Computed values

Crystal & Space group & Method & Result \\
\hline
orthorhombic Sc3AlO & Cmmm, No. 65 & r2SCAN & cell volume per atom 17.0 Å³ per atom \\
cubic Rh2CuV & Fm-3m, No. 225 & r²SCAN-L & formation energy from the elements -0.28 eV atom⁻¹ \\
TaNbCN & P63mc & r2SCAN & formation energy from the elements -0.95 eV atom⁻¹ \\
rhombohedral BAl4PSb4 & R3m, No. 160 & HSE06 & computed minimum direct band gap 0.378 eV \\
rhombohedral Sc2AsSe & R-3m, No. 166 & PBEsol & resistivity ρ at 300 K 18.2 μΩ cm \\
orthorhombic La2Au4ZnGaIn2 & C222, No. 21 & AM05 & formation energy from the elements -0.54 eV atom⁻¹ \\
tetragonal Ba3AlO4F & I4/mcm, No. 140 & HSE06+BSE & binding energy of the first direct exciton 0.643 eV; index of refraction n at a wavelength of 589 nm accounting for electron-hole attraction 1.968 \\
trigonal Zr2SSe3 & P-3m1, No. 164 & r²SCAN+rVV10 & cell volume per atom 25.0 Å³ per atom \\